Calculated properties

TaCoAl10 (R-3), -2.4% biaxial strain in the (0001) plane, other dimensions held by PET-MAD-S 1.6 (machine-learned potential) → energy relative to the unstrained cell 13.42 meV/atom, mean in-plane stress, positive in tension -6.455 GPa
WNb6 (Fmmm), +2.4% uniaxial strain along [100], other dimensions held by MACE-MPA-0 (machine-learned potential) → energy relative to the unstrained cell 9.399 meV/atom, uniaxial stress, positive in tension 6.795 GPa
Mo₃WS₅Se₃ (Pm, #6), sheared by +2.25% between the [010] and [001] axes by PET-OMat-S+D3(BJ) (machine-learned potential) → energy relative to the unstrained cell 0.456 meV/atom, shear stress 0.344 GPa
Mg2Zn2Si4P3N5 (P1), +1% uniaxial strain along [100] by PET-OMat-S (machine-learned potential) → energy relative to the unstrained cell 1.045 meV/atom, uniaxial stress, positive in tension 2.455 GPa
GaInSc₃N₅ (I4mm, #107), -1% strain applied along the [001] axis by PBE → energy relative to the unstrained cell 0.879 meV/atom, uniaxial stress, positive in tension -2.460 GPa
Sn₅SeTe₄ (R3̄m, #166), biaxially strained by +1% in the (0001) plane by PBEsol → energy relative to the unstrained cell 1.301 meV/atom, mean in-plane stress, positive in tension 0.703 GPa
ZrHfO₄, two-dimensional (2D) nanosheet, uniaxial strain of +2% in the sheet plane, transverse to the shortest primitive vector by PBEsol → energy relative to the unstrained cell 5.623 meV/atom, uniaxial stress, positive in tension 3.110 N/m
orthorhombic ZnCu₂SiS₄, -3.6% (001) biaxial strain, out-of-plane dimension fixed by PET-OMat-S (machine-learned potential) → energy relative to the unstrained cell 29.95 meV/atom, mean in-plane stress, positive in tension -7.825 GPa